Simulation summary

Calculations on the reaction SiHCl3* → SiHCl2* + Cl* on Si-terminated MnP-type RhSi(011) (axes b < a < c) precovered with 3.8 CH2CHCH2 per nm² (1.58 nm² cell) with r²SCAN+rVV10//rev-vdW-DF2 (remark: the same calculation in rev-vdW-DF2 missed its lab check on clean surfaces' barriers; the layer has a lower arrangement that the search missed; the layer rearranges into a higher form than its reference, and a lower one may exist; the clean surface's value is doubtful; the saddle is mainly another motion than the bond's breaking; it binds differently on the clean surface; further bonds break past the saddle) yield an energy of the transition state less that on the clean surface, both relative to the gas of 0.43 eV.